First-principles data

hydroxylated α-cristobalite SiO<sub>2</sub>(101) with 4.9 single silanols per nm², reaction O-SiH3* + H2O + H2O → O-SiH2(OH)* + H2 + H2O (co-reactant's ligand exchange; following O-H* + SiH3(NiPr2) → O-SiH3* + HNiPr2; the grafted Si is bonded to one O of the surface), 1.63 nm² cell / r2SCAN+rVV10 / d(H–O) at the TS (bond formed): 1.04 angstrom / R(H-H) in the transition-state geometry, new bond: 1.32 angstrom / d(Si–O) at the TS (bond formed): 1.73 angstrom / TS bond length of the shorter of the two O–H bonds that are cleaved: 1.04 angstrom / transition-state interatomic distance of the O–H bond broken in the reaction, larger of two values: 1.48 angstrom / TS bond length of the Si–H bond that is cleaved: 1.63 angstrom
solid Ir(nbd)(C5H5), molecular crystal, space group C2/c, 8 formula units per primitive cell, hypothetical packing copied from the Co analogue, an ordered model of a disordered crystal / rev-vdW-DF2 (remark: this method missed its lab check on differences between like compounds; this functional's sublimation energies depend on the pseudopotentials) / electronic sublimation energy (no vibrational corrections): 96.1 kJ mol⁻¹ / estimated sublimation enthalpy ΔH<sub>sub</sub> at 298 K (static ΔE<sub>sub</sub> − 2RT): 91.2 kJ mol⁻¹ / negative of the intermolecular lattice energy: 96.9 kJ mol⁻¹ / molecular relaxation energy (gas-phase minimum minus isolated molecule at its crystal geometry): -0.8 kJ mol⁻¹
wurtzite Al<sub>0.67</sub>Sc<sub>0.33</sub>N(0001) film sandwiched between two Pt(111) electrodes under short-circuit boundary conditions, 8 cation planes thick, ordered alloy with zigzag chains of the rarer cation, at +1% biaxial strain, fcc Pt strained to fit the film, abrupt single-domain model / LDA on r2SCAN+rVV10 geometries (remark: the same calculation in HSE06 missed its lab check) / n-type Schottky barrier with polarisation pointing away from the interface: 1.40 eV / Schottky barrier for electrons Φ<sub>Bn</sub> (P toward the contact): 1.57 eV / hole injection barrier at the electrode from which the polarization points away: 1.15 eV / Schottky barrier for holes Φ<sub>Bp</sub> (P toward the contact): 0.98 eV
layered hexagonal phase of ZnO with a beryllium cation fraction of 4.17%, constrained to stay flat, stress-free, one quasi-random Zn46Be2O48 cell / LDA (remark: not checked against measurements) / ΔE relative to wurtzite: 143.8 meV per formula unit
amorphous InGaZnO4 of low density (5.53 g/cm³), O atom (bonded to 1 Ga and 2 Zn at 1.84 to 1.96 Å), defect-free, quenched sample 1 / LAK on r2SCAN geometries (remark: such values missed their lab check; a learned potential made the glass) / C_Q(¹⁷O): 3.95 MHz
a-In–Ga–Zn–O with cation ratio In:Ga:Zn = 3:1:1, O atom (bonded to 3 In; 2.67 Å from the defect) at interstitial H (charge +1; as a hydroxyl; nearest metals In at 2.6 Å, In at 2.6 Å, In at 2.8 Å, In at 2.9 Å and In at 3.1 Å) / r2SCAN (remark: such values missed their lab check; a learned potential made the glass) / C_Q(¹⁷O): 4.84 MHz / asymmetry parameter of the nuclear quadrupole interaction: 0.21
a (101) superlattice of rutile TiO2 and ZrO2, 1 and 1 cation planes in turn, stress-free, space group Pc / r2SCAN+rVV10 (remark: not checked against measurements) / average Ti bond length: 1.948 angstrom / minimum Ti bond distance d<sub>min</sub>: 1.873 angstrom / ECoN(Ti): 5.5 / maximum displacement d<sub>max</sub> of Ti from its ideal site: 0.15 angstrom / average Zr bond length: 2.090 angstrom / minimum Zr bond distance d<sub>min</sub>: 2.075 angstrom
Al(CH<sub>3</sub>CH(CH<sub>2</sub>)CH<sub>3</sub>)Cl adspecies on (110)-oriented, aluminum-terminated Al<sub>3</sub>Ti / rev-vdW-DF2 / net charge of the adsorbed species by Bader analysis: -0.56 e / adsorbate-induced work function change, one adsorbate per 1.4 nm²: -0.01 eV / ω<sub>max</sub> of the adsorbate (harmonic): 3000 cm-1
wurtzite CdSe in P6<sub>3</sub>mc, no. 186, Ti<sub>Cd</sub> center / DD-RSH-CAM (remark: spin-orbit coupling matters here, and is left out; less sure for a partly filled d or f shell; this method missed its lab check) / transition level ε(+2/+1) measured from the VBM: 0.34 eV / transition level ε(+2/+1) measured down from the CBM: 1.77 eV / transition level ε(+1/0) measured from the VBM: 1.50 eV / donor ionization energy (+1/0): 0.60 eV [observed: CdSe (P63mc): defect level above the valence band = 1.69 eV (for Ti, donor (0/+), substitutional on cation site)]
a-In–Ga–Zn–O with cation ratio In:Ga:Zn = 4:2:3, O atom (bonded to 2 In, 1 Ga and 1 Zn; 3.84 Å from the defect) at interstitial H (charge -1; as H on metal; nearest metals In at 1.7 Å, In at 2.1 Å, Zn at 2.9 Å, Ga at 3.0 Å and In at 3.1 Å) / r2SCAN (remark: not checked against measurements; a learned potential made the glass; usually not the lowest form at this charge; without the cell's charged background, about 0.2 eV higher per unit of positive charge; with the core hole its sign may differ) / initial-state O 1s core-level binding energy shift relative to the O average in the defect-free film: -0.05 eV / O 1s BE shift (initial state only, same atom, defective minus pristine): 0.03 eV
ZnMe2 adsorbed on bare cubic TaN(100), distorted, coverage 0.65 per nm², intact / r2SCAN+rVV10 (remark: the thin slab distorts; the surface is metastable, as it has a lower form) / substrate deformation energy E<sub>def</sub>,sub: 0.32 eV / energy cost of distorting the adsorbate from its free geometry to its adsorbed geometry: 0.66 eV / interaction energy between the distorted adsorbate and distorted surface: -2.24 eV / nonlocal vdW term of the adsorption energy: -0.49 eV
the reaction CH3CH2CH2* → CH3CHCH2* + H* on Rh(111) / harmonic transition-state theory on rev-vdW-DF2 (remark: this method missed its lab check on barriers) / 200 °C forward rate constant, log10(k/s⁻¹): 11.2 / 300 °C forward rate constant, log10(k/s⁻¹): 11.6 / 400 °C forward rate constant, log10(k/s⁻¹): 11.8 / log10 of the backward rate constant in site⁻¹ s⁻¹ at 300 °C and unit coverages: 6.9